## Br₃F in No. 36, under an applied pressure of 6 GPa
LDA results
computed band gap Eg: 0.30 eV

## Sr₂ScAgO₄ in No. 123
PBEsol results
remark: without LO-TO splitting
highest phonon wavenumber at q = 0 (without LO–TO splitting): 649 cm^-1

## CsNaTeBr₄Cl₂ in No. 5
HSE12 results
computed Eg (direct): 3.798 eV
Voigt–Reuss–Hill shear modulus: 3.06 GPa
E_Hill: 8.22 GPa
VRH Poisson's ratio: 0.341
polycrystalline longitudinal elastic wave velocity vl: 2.033 km s⁻¹
polycrystalline shear wave velocity: 0.998 km s⁻¹

## Mg₂PbGeN₄ in No. 31
r2SCAN results
remark: without LO-TO splitting
highest phonon wavenumber at q = 0 (without LO–TO splitting): 713 cm^-1